Simulation summary

DLPNO-CCSD(T)/CBS//B3LYP-D4 plus ωB97M-V/SMD solvation run on aqueous cleavage of the Si-O bond of SiH2(SiH3)-OH (a cluster model of silicon) by acid hydrolysis with H3O⁺, 3 additional explicit water molecules, 1 M etchant, associative mechanism (remark: this method missed its lab check; probably too high, as the hydronium must stay beside the bond) finished: Gibbs free energy barrier at 25 °C (largest rise from the reactants or any preceding minimum) = 52.6 kJ mol⁻¹, log₁₀(k_TST/s⁻¹) per bond (25 °C, [etchant] = 1 M) = 3.6
r2SCAN ΔSCF on r2SCAN+rVV10 geometries run on clean Ta(110), C atom (in C5H5; bonded to H and 2 C, and to Ta of the surface) of the adsorbed product of the step RuCp2 → Ru(C5H5)* + C5H5*, surface coverage 0.81 nm⁻² (remark: not checked against measurements; the product may have lower forms) finished: work-function-corrected C 1s BE shift (adsorbate-free surface Φ added) relative to C bonded to H, 2 C and Ru in gas-phase Ru(C5H5)2 = -1.33 eV, initial-state part of the C 1s shift (relative to C bonded to H, 2 C and Ru in gaseous RuCp2, after adding the adsorbate-free surface's work function) = 1.43 eV, final-state (screening) part of the C 1s shift (relative to C bonded to H, 2 C and Ru in gaseous RuCp2, after adding the adsorbate-free surface's work function) = -2.76 eV